First-principles data

Within r2SCAN+rVV10, CaSbS2I (space group No. 12) is found to have a hole effective mass at 9° from [101] of 0.78 mₑ, an effective hole mass parallel to b of 1.0 mₑ and a hole effective mass at 7° from [10−1] of 3.0 mₑ.

Cu2ScO4 (space group No. 15) was studied in HSE06, where its largest magnitude of the magnetisation integrated over one Cu-centred atomic sphere equals 0.70 μ_B.

Rb2CrCl5·H2O (space group No. 62) was studied in r2SCAN+U, where its energy separation to the next valence band of the same spin equals 0.00 eV.

Within r²SCAN, Sr2PtZn6 (space group P-3m1) is found to have an imaginary dielectric function ε_2 (interband only) at 0.5 eV of 114, an imaginary dielectric function ε_2 (interband only) at 0.75 eV of 61, an imaginary dielectric function ε_2 (interband only) at 1 eV of 42, an imaginary dielectric function ε_2 (interband only) at 1.25 eV of 29, an imaginary dielectric function ε_2 (interband only) at 1.5 eV of 27 and an imaginary dielectric function ε_2 (interband only) at 2 eV of 16.

Li2LaIO6 (space group No. 148) was studied in r²SCAN, where its energy above the convex hull equals 0.0 meV per atom, its E_coh equals 4.43 eV per atom, its ρ_calc equals 4.97 g/cc and its ΔE_f with SOC equals -1.884 eV per atom.

Within r²SCAN, Ba4Al3Ge5 (space group No. 187) is found to have a 5p orbital population per Ba atom (occupied states) of 6.0, a centre of gravity of the occupied Ba 5p states with respect to the Fermi energy of -13.81 eV, a 3p orbital population per Al atom (occupied states) of 2.4, a centre of gravity of the occupied Al 3p states with respect to the Fermi energy of -3.11 eV, a 4s orbital population per Ge atom (occupied states) of 1.4 and a centre of gravity of the occupied Ge 4s states with respect to the Fermi energy of -8.82 eV.

Sr7SnN6 (space group No. 60) was studied in r2SCAN + spin-orbit coupling, where its spin splitting of the valence band equals 0.00 meV, its k-linear spin-splitting coefficient of the valence band equals 0.00 eV Å, its conduction-band spin splitting equals 0.00 meV and its spin-splitting strength α in the conduction band equals 0.00 eV Å.

Na4CrV3O8 (space group C2/m) was studied in r2SCAN+U, where its theoretical VBM–CBM gap equals 1.05 eV.

Within r²SCAN, Mg5P8 (space group No. 12) is found to have an elastic modulus c44 of 43.9 GPa, an elastic modulus c55 of 46.9 GPa, an elastic modulus c66 of 45.3 GPa, an elastic modulus c15 of 0.3 GPa, an elastic modulus c25 of 2.6 GPa and an elastic modulus c35 of 0.1 GPa.

Within r²SCAN, Sc2Pd4Au3 (space group No. 12) is found to have an optical absorption per unit volume of a small spherical particle in water between 400 and 700 nm of 13 μm²/μm³ and an optical absorption per unit volume of a small spherical particle in water between 700 and 1350 nm of 5.9 μm²/μm³.

Er2Mg3Ru (space group No. 123) was studied in r²SCAN (remark: metallic, and in good metals electrons carry most of the heat), where its electronic part of the thermal conductivity at 300 K derived from the electrical resistivity via the W–F law equals 77 W m-1 K-1, its Pugh's ratio B/G equals 1.61, its longitudinal sound velocity equals 4.03 km/s, its S-wave velocity V_S equals 2.35 km/s, its average sound velocity equals 2.61 km/s, its Θ_D equals 273 K and its amorphous limit of the lattice thermal conductivity equals 0.60 W m-1 K-1.

Within r2SCAN+rVV10, Sr2BiInS5 (space group No. 36) is found to have a m*_DOS (electrons) of 0.35 mₑ, a conduction-band effective DOS at 300 K of 5.2e+18 per cm³, an energy offset of the second conduction band from the first of 0.33 eV, an effective mass of a hole (m*_h) of 0.79 mₑ, a m*_DOS,h of 1.3 mₑ and a hole effective density of states (Nv) at 300 K of 3.6e+19 per cm³.

Within r²SCAN, La6AuZn2 (space group No. 69) is found to have a 3d orbital population per Zn atom (occupied states) of 9.9 and a centre of gravity of the occupied Zn 3d states with respect to the Fermi energy of -7.20 eV.

Within r²SCAN, U2Ru3Si5 (space group No. 15) is found to have a minimum Ru–Si interatomic distance of 2.37 Å and a minimum U–Si interatomic distance of 2.97 Å.

Within r2SCAN shifted to the HSE06 gap, Sr3As4S9 (space group No. 33) is found to have a static refractive index n(0) of 2.59, an ε_inf of 6.71, a refractive index at a wavelength of 589 nm of 2.90, an optical birefringence (λ → ∞) of 0.044, a birefringence Δn at 589 nm of 0.148 and a direct absorption edge (α = 1 μm⁻¹) of 2.49 eV.

Within r2SCAN+rVV10, Ta2S8At (space group No. 97) is found to have a solar absorptance α_s (opaque) of 66 %, a daylight transmission at 10 nm thickness of 40 %, a width of the hyperbolic frequency range of 0.96 eV and an average interband ε₂ between 800 and 2500 nm of 2.7.